gas-phase dissociative ionization e⁻ + B(iPr)3 → B(iPr)2⁺ + iPr + 2 e⁻ | PBE0-D3(BJ)//ωB97X-D3(BJ) (remark: not checked against measurements) | minimum energy thermochemically required for the reaction at 0 K: 9.60 eV
gas-phase ion-pair formation e⁻ + AsMe2(tBu) → AsMe2⁻ + tBu⁺ + e⁻ | ωB97M-V//ωB97X-D3(BJ) (remark: not checked against measurements) | minimum energy thermochemically required for the reaction at 0 K: 8.41 eV